DFT results

Cu$_{3}$NbS$_{3}$Se (space group R3m), As on the Se site, 1/4 substitution | PET-OMAD-S (machine-learned potential) | substitution energy E$_{sub}$: 1.39 eV